First-principles data

When rock-salt cadmium monoxide ((001) in-plane biaxial strain of +0.8%) is calculated with r2SCAN meta-GGA, the density of states N(E) averaged over approximately E_F ± 0.2 eV is 0.053 states/eV per atom, the strain energy is 1.024 meV per atom and the mean in-plane normal stress in the tension-positive convention is 1.688 GPa.